Calculations on monoclinic ordered K<sub>1.5</sub>Rb<sub>1.5</sub>H<sub>2</sub>F (C2) with SevenNet-0 (machine-learned potential) yield an isotropic shear modulus μ (Hill approximation) of 8.00 GPa, a Young's modulus (Voigt–Reuss–Hill average) of 20.68 GPa, a ν<sub>VRH</sub> of 0.292, a longitudinal wave velocity of the polycrystalline aggregate of 3.351 km/s, a shear sound speed (polycrystalline) of 1.815 km/s and a θ<sub>D</sub> from elastic constants of 210.0 K. With PET-OMat-S (machine-learned potential), we obtain for trigonal Cr<sub>3</sub>NbV<sub>2</sub>N<sub>6</sub> (P3m1) an isotropic shear modulus μ (Hill approximation) of 110.6 GPa, a Young's modulus (Voigt–Reuss–Hill average) of 291.6 GPa, an elastic constant C<sub>11</sub> of 426.8 GPa, an elastic constant C<sub>12</sub> of 189.7 GPa, an elastic constant C<sub>13</sub> of 211.4 GPa and an elastic constant C<sub>33</sub> of 341.1 GPa. With PET-OMat-S (machine-learned potential), we obtain for trigonal BaPtTeS<sub>6</sub> (P-31c) an isotropic shear modulus μ (Hill approximation) of 15.71 GPa, a Young's modulus (Voigt–Reuss–Hill average) of 42.04 GPa, a highest phonon frequency at q = 0 for the cell used in the calculation of 361.4 cm-1, an energy difference ΔE with respect to the P312 ordered configuration of 0.127 meV atom⁻¹, a ν<sub>VRH</sub> of 0.338 and a longitudinal wave velocity of the polycrystalline aggregate of 3.813 km/s. Calculations on RbKNaAs (P63mc) with SOGGA yield an isotropic shear modulus μ (Hill approximation) of 9.82 GPa, a Young's modulus (Voigt–Reuss–Hill average) of 24.45 GPa, an elastic constant C<sub>11</sub> of 33.00 GPa, an elastic constant C<sub>12</sub> of 10.93 GPa, an elastic constant C<sub>13</sub> of 8.86 GPa and an elastic constant C<sub>33</sub> of 22.90 GPa.